## Si0.5Ge0.5(100)(2×1) at 1 ML H coverage (one H on each dimer atom), reaction Ge-H* + Ru(EtCp)2 → Ge-Ru(EtCp)* + EtCpH (Ru(EtCp)2 = bis(ethylcyclopentadienyl)ruthenium), at a gas pressure of 10 Pa, in a 1.22 nm² simulation cell
transition-state theory on r²SCAN+rVV10 results
remark: this method missed its lab check on sticking probabilities; one random arrangement of the alloy
log10 of the net rate per site in s⁻¹, ignoring competing reactions (150 °C): -17.3
log10 of the net rate per site in s⁻¹, ignoring competing reactions (250 °C): -13.5
log10 of the net rate per site in s⁻¹, ignoring competing reactions (350 °C): -11.3
log10 of the net rate per site in s⁻¹, ignoring competing reactions (450 °C): -9.8

## clean (100) surface of TiN, reaction Mo(cht)(CO)3 → Mo(cht)(CO)2* + CO* (and then CO leaves to the gas; Mo(cht)(CO)3 = tricarbonyl(cycloheptatriene)molybdenum) at a full inhibitor layer of acetylacetone (enol) (bound by Hacac → C5H7O2* + ½ H2; 3.4 per nm²), less one molecule per cell,, at a gas pressure of 10 Pa, in a 1.78 nm² simulation cell
transition-state theory on r²SCAN+rVV10 results
remark: not checked against measurements; a spectator ligand has slipped on or left its metal; with estimated vibrations
Arrhenius activation energy of the reaction from the adsorbed state (250 °C): 1.25 eV
log10 of the prefactor of the reaction from the adsorbed state in s⁻¹ (250 °C): 13.1
log10 of the rate constant of the reaction from the adsorbed state in s⁻¹ (250 °C): 1.0
log10 of the reverse rate constant in s⁻¹ (250 °C): 7.4
Arrhenius activation energy of desorption of the gaseous product (250 °C): 0.94 eV
log10 of the prefactor of desorption of the gaseous product in s⁻¹ (250 °C): 15.8

## clean molybdenum (110) surface, reaction C3H8N* + H2 → NMe3 + H* at a full inhibitor layer of trimethylamine (bound by NMe3 → C3H8N* + ½ H2; 3.3 per nm²), at a gas pressure of 10 Pa, in a 1.54 nm² simulation cell
transition-state theory on r²SCAN+rVV10 results
remark: this method missed its lab check on layers' densities and losses; the saddle may be that of another motion
Arrhenius activation energy of the reaction from the adsorbed state (250 °C): 0.20 eV
log10 of the prefactor of the reaction from the adsorbed state in s⁻¹ (250 °C): 11.6
log10 of the rate constant of the reaction from the adsorbed state in s⁻¹ (250 °C): 9.7
log10 of the reverse rate constant in s⁻¹ (250 °C): 6.6
log10 of the reaction probability per collision (250 °C): -3.1

## 4H-SiC(0001), with one OH on each top Si atom, (1-ethyl-1,4-cyclohexadiene)(ethylbenzene)ruthenium adsorbed, 0.98 nm² cell
r²SCAN+rVV10 results
remark: crowded by its periodic images; on the hexagonally stacked one of this polytype's two terraces
change in the cell's dipole moment on adsorption (positive if its positive end points outward): 0.00 e Å
zero-point correction to the adsorption energy: 0.02 eV
harmonic entropy of adsorption (250 °C, 1 bar): -195 J/(mol K)

## amorphous SiO2 film surface with an areal OH density of 4.1/nm², reaction O-H* + AlH3(NMe3) → O-AlH2(NMe3)* + H2 (AlH3(NMe3) = trihydrido(trimethylamine)aluminium) at a full inhibitor layer of (dimethylamino)trimethylsilane (bound by SiMe3(NMe2) + H* → SiC3H9* + C2H7N; 2.8 per nm²), at a gas pressure of 10 Pa, in a 1.45 nm² simulation cell
transition-state theory on ωB97M-V//r²SCAN+rVV10 results
remark: not checked against measurements; one patch of a glass that a learned potential made; the slab has a lower form; with estimated vibrations
log10 of the rate constant of the reaction from the adsorbed state in s⁻¹ (250 °C): 0.2

## clean ruthenium (0001) surface, tetraisopropoxohafnium adsorbed on a full inhibitor layer of (dimethylamino)trimethylsilane (bound by SiMe3(NMe2) → SiC5H14N* + ½ H2; 1.9 per nm²), at a gas pressure of 10 Pa, in a 1.57 nm² simulation cell
transition-state theory on optB88-vdW//r²SCAN+rVV10 results
remark: not checked against measurements; with estimated vibrations
log10 of the equilibrium fractional coverage by the intact molecule, ignoring reactions (250 °C): -6.2

## amorphous HfO2 film surface with an areal OH density of 6.7/nm², reaction C8H11O3Si* + H* → C8H12O3Si at a full inhibitor layer of trimethoxy(phenyl)silane (bound by SiPh(OMe)3 + H* → SiC8H11O2* + CH4O; 2.5 per nm²), cell footprint 1.19 nm²
transition-state theory on r²SCAN+rVV10 results
remark: this method missed its lab check on layers' densities and losses; one patch of a glass that a learned potential made; with estimated vibrations
Arrhenius activation energy of desorption of the gaseous product (250 °C): 1.31 eV
log10 of the prefactor of desorption of the gaseous product in s⁻¹ (250 °C): 20.3
log10 of the rate constant of desorption of the gaseous product in s⁻¹ (250 °C): 7.7

## clean (110) surface of NiAl, reaction [C6H6N]* + MoO2Cl2 → Cl* + [C6H6N]MoO2Cl at a full inhibitor layer of aniline (bound by aniline → C6H6N* + ½ H2; 4.3 per nm²), cell footprint 0.92 nm²
r²SCAN+rVV10 results
remark: not checked against measurements
reaction energy (from the separated reactants to the adsorbed products): -1.73 eV
reaction energy (from the separated reactants to the separated products): -0.13 eV

## amorphous Al2O3 film surface with an areal OH density of 7.2/nm², reaction O-H* + RuO4 → O-RuO3(OH)*, cell footprint 1.11 nm²
rev-vdW-DF2//r²SCAN+rVV10 results
remark: r2SCAN+rVV10 missed its lab check on barriers; includes a surface proton's move; one patch of a glass that a learned potential made; the slab has a lower form
activation barrier (from the adsorbed state): 1.47 eV

## hydroxylated wurtzite ZnO(0001) (5.6 bridging OH/nm²), reaction SiMe3(NMe2) → SiMe3* + NMe2* (SiMe3(NMe2) = (dimethylamino)trimethylsilane), at a gas pressure of 10 Pa, in a 1.08 nm² simulation cell
transition-state theory on rev-vdW-DF2//r²SCAN+rVV10 results
remark: this method missed its lab check on sticking probabilities; a lower path may exist; an unconfirmed saddle; other bonds change too; the polar slab has an unscreened field; the saddle may be that of another motion; with estimated vibrations
log10 of the reverse rate constant in s⁻¹ (250 °C): -2.4

## clean tungsten (110) surface, bis(cyclopentadienyl)dimethylhafnium adsorbed on a full inhibitor layer of butanethiol (bound by BuSH → C4H9S* + ½ H2; 6.1 per nm²), at a gas pressure of 10 Pa, in a 1.48 nm² simulation cell
transition-state theory on r²SCAN+rVV10 results
remark: not checked against measurements; with estimated vibrations
log10 of the equilibrium fractional coverage by the intact molecule, ignoring reactions (250 °C): -10.6

## H-terminated Co(0001) with one H atom in every fcc hollow, MoO2Cl2 adsorbed, at a gas pressure of 10 Pa, in a 0.84 nm² simulation cell
transition-state theory on rev-vdW-DF2//r²SCAN+rVV10 results
remark: not checked against measurements; another reaction may be faster
log10 of the equilibrium fractional coverage by the intact molecule, ignoring reactions (250 °C): -9.4

## hydroxylated monoclinic ZrO2(-111), with 4.5 bridging OH per nm², carrying the product of O-H* + Mo(MeCp)(CO)2(NO) → O-Mo(CO)2(NO)* + MeCpH, reaction Mo(CO)2(NO)* + H2 → MoH(CO)2(NO)* + H* (with that H on an atom that held the fragment), cell footprint 1.33 nm²
optB88-vdW//r²SCAN+rVV10 results
remark: not checked against measurements; the reference surface relaxed to a lower form
activation barrier (from the adsorbed state): 0.60 eV
transition-state energy (relative to the separated reactants): 0.52 eV
reaction energy (from the separated reactants to the adsorbed products): -0.71 eV

## bare Cu(111), reaction Hf(MeCp)2Me2 → C14H19Hf* + H* (by C-H scission; Hf(MeCp)2Me2 = dimethylbis(methylcyclopentadienyl)hafnium), 1.48 nm² cell, gas at 10 Pa
transition-state theory on optB88-vdW//r²SCAN+rVV10 results
remark: r2SCAN+rVV10 missed its lab check on sticking probabilities; assumes that the H is carried off
log10 of the net rate per site in s⁻¹, ignoring competing reactions (150 °C): -5.0
log10 of the net rate per site in s⁻¹, ignoring competing reactions (250 °C): -4.1
log10 of the net rate per site in s⁻¹, ignoring competing reactions (350 °C): -3.5
log10 of the net rate per site in s⁻¹, ignoring competing reactions (450 °C): -3.0

## amorphous MoO3 with 4.1 OH per nm² (a model of molybdenum's native oxide), carrying the product of O-H* + MoCl5 → O-MoCl4* + HCl (with that O pulled off the surface), reaction MoOCl4* + H2 → MoHCl4(OH)*, at a gas pressure of 10 Pa, in a 1.46 nm² simulation cell
transition-state theory on rev-vdW-DF2//r²SCAN+rVV10 results
remark: not checked against measurements; from a constrained structure, not a true saddle; one patch of a glass that a learned potential made; the precursor's own reaction is doubtful; the product can fall back, so it assumes a further step that takes 1 s; with estimated vibrations
log10 of the net rate per site in s⁻¹, ignoring competing reactions (150 °C): -22.1
log10 of the net rate per site in s⁻¹, ignoring competing reactions (250 °C): -19.8
log10 of the net rate per site in s⁻¹, ignoring competing reactions (350 °C): -18.2
log10 of the net rate per site in s⁻¹, ignoring competing reactions (450 °C): -17.1

## clean C54-TiSi2(001), reaction C2H5O* + H2 → EtOH + H* at a full inhibitor layer of ethanol (bound by EtOH → C2H5O* + H*; 5.1 per nm²), cell footprint 1.57 nm²
RPBE//r²SCAN+rVV10 results
remark: r2SCAN+rVV10 missed its lab check on layers' densities and losses; other bonds change too; the reference surface relaxed to a lower form; the slab has a lower form; the surface rearranged as it relaxed
reaction energy (from the separated reactants to the adsorbed products): 0.53 eV
reaction energy (from the separated reactants to the separated products): 0.59 eV
desorption energy of the gaseous product: 0.05 eV

## clean distorted cubic-phase TaN(100), MoCl5 adsorbed on a full inhibitor layer of butylphosphonic acid (bound by BuPO3H2 → PC4H10O3* + ½ H2; 5.2 per nm²), less one molecule per cell,, at a gas pressure of 10 Pa, in a 1.54 nm² simulation cell
transition-state theory on r²SCAN+rVV10 results
remark: not checked against measurements; each molecule is taken to wait as the bound ion; the adsorbed precursor is ionized, so this holds only at about one per cell; the ideal slab's distortion is peculiar to this cell; the reference layer relaxed to a lower form; with estimated vibrations
log10 of the equilibrium fractional coverage by the intact molecule, ignoring reactions (400 °C): 0.0

## wurtzite-type CoO(0001) surface with a bridging OH coverage of 5.7 nm⁻² (model of the native oxide of Co), reaction O-[C3H9Si]* + Ru(EtCp)2 → O-Ru(EtCp)* + [C3H9Si]EtCp (Ru(EtCp)2 = bis(ethylcyclopentadienyl)ruthenium) at a full inhibitor layer of (dimethylamino)trimethylsilane (bound by SiMe3(NMe2) + H* → SiC3H9* + C2H7N; 2.8 per nm²), less one molecule per cell,, cell footprint 1.40 nm²
rev-vdW-DF2//r²SCAN+rVV10 results
remark: not checked against measurements; this method nearly closes the oxide's gap
reaction energy (from the separated reactants to the adsorbed products): 2.27 eV
reaction energy (from the separated reactants to the separated products): 2.57 eV

## Mo(110) (clean) vs. a-HfO2 (6.7 OH nm⁻²), initial uptake of Mo(CO)6 with no inhibitor, precursor supplied at 10 Pa
transition-state theory on rev-vdW-DF2//r²SCAN+rVV10 (no better than guessing on published processes) results
remark: this method missed its lab check on sticking probabilities; first steps on ideal surfaces, not a film's selectivity; one patch of a glass that a learned potential made; this approach missed its lab check on selectivity; uptake on Mo(110) may be too high
log10 of the uptake rate on Mo(110) over that on HfO2 (150 °C): 11.9
log10 of the uptake rate on Mo(110) over that on HfO2 (250 °C): 10.4
log10 of the uptake rate on Mo(110) over that on HfO2 (350 °C): 9.4

## clean Cu(111) vs. SiOCH modelled as methylated a-SiO2 with 2.8 Si-CH3/nm² and 1.4 OH/nm², initial uptake of bis(cyclopentadienyl)dimethylhafnium with no inhibitor, precursor supplied at 10 Pa
transition-state theory on rev-vdW-DF2//r²SCAN+rVV10 (no better than guessing on published processes) results
remark: this method missed its lab check on sticking probabilities; first steps on ideal surfaces, not a film's selectivity; one patch of a glass that a learned potential made; the limits are for a further step that takes 1 s or no time; the slab may have a lower form; this approach missed its lab check on selectivity; uptake on Cu(111) may be too high
lower limit of log10 of the uptake rate on Cu(111) over that on SiOCH (150 °C): -6.0
lower limit of log10 of the uptake rate on Cu(111) over that on SiOCH (250 °C): -4.4
lower limit of log10 of the uptake rate on Cu(111) over that on SiOCH (350 °C): -3.3
upper limit of log10 of the uptake rate on Cu(111) over that on SiOCH (150 °C): -2.3
upper limit of log10 of the uptake rate on Cu(111) over that on SiOCH (250 °C): -1.6
upper limit of log10 of the uptake rate on Cu(111) over that on SiOCH (350 °C): -1.2

## model Ru native oxide: disordered RuO2 overlayer on Ru(0001), 3.8 OH per nm², reaction C6H6N* + H2 → aniline + H* at a full inhibitor layer of aniline (bound by aniline + OH* → C6H6N* + H2O; 3.8 per nm²), cell footprint 1.57 nm²
r²SCAN+rVV10 results
remark: this method missed its lab check on layers' densities and losses; its electronic state is in doubt; one patch of a glass that a learned potential made
activation barrier (from the adsorbed state): 0.43 eV
transition-state energy (relative to the separated reactants): 0.38 eV
reaction energy (from the separated reactants to the separated products): 0.75 eV
desorption energy of the gaseous product: 2.01 eV

## GaN(0001) with 3/4 ML OH and 1/4 ML H2O on the top-layer Ga atoms, reaction O-H* + Ru(tmm)(CO)3 → O-Ru(CO)3(tmm·H)* (Ru(tmm)(CO)3 = tricarbonyl(trimethylenemethane)ruthenium), cell footprint 1.05 nm²
rev-vdW-DF2//r²SCAN+rVV10 results
remark: not checked against measurements; includes a surface proton's move; other bonds change too; the polar slab has an unscreened field; the slab has a lower form
reaction energy (from the separated reactants to the adsorbed products, with the surface annealed): 0.25 eV

## clean rhodium (111) surface, reaction [C4H9S]* + Hf(NMe2)4 → NMe2* + [C4H9S]Hf(NMe2)3 (Hf(NMe2)4 = tetrakis(dimethylamido)hafnium) at a full inhibitor layer of butanethiol (bound by BuSH → C4H9S* + ½ H2; 7.0 per nm²), less one molecule per cell,, at a gas pressure of 10 Pa, in a 0.99 nm² simulation cell
transition-state theory on rev-vdW-DF2//r²SCAN+rVV10 results
remark: not checked against measurements; a surface atom is drawn up, over an unknown barrier; an inhibitor lifts off the surface, over an unknown barrier; from a constrained structure, not a true saddle; its electronic state is in doubt; r2SCAN+rVV10's magnetism here may be an artefact; the final products' energy is unknown; the reference layer relaxed to a lower form; with estimated vibrations
log10 of the net rate per site in s⁻¹, ignoring competing reactions (150 °C): -44.8
log10 of the net rate per site in s⁻¹, ignoring competing reactions (250 °C): -37.6
log10 of the net rate per site in s⁻¹, ignoring competing reactions (350 °C): -32.6

## Si(100)-(2×1), with one NH2 and one H on each dimer, and every NH2 on the same side of the row versus amorphous SiO2 with 4.1 OH per nm², initial uptake of (cyclopentadienyl)tris(dimethylamido)hafnium with no inhibitor, precursor at 10 Pa
transition-state theory on HSE06-D3(BJ)//r²SCAN+rVV10 (no better than guessing on published processes) results
remark: r2SCAN+rVV10 missed its lab check on sticking probabilities; first steps on ideal surfaces, not a film's selectivity; one patch of a glass that a learned potential made; the slab has a lower form; this approach missed its lab check on selectivity
log10 of the uptake rate on nitrided Si over that on SiO2 (150 °C): -6.1
log10 of the uptake rate on nitrided Si over that on SiO2 (250 °C): -6.6
log10 of the uptake rate on nitrided Si over that on SiO2 (350 °C): -7.0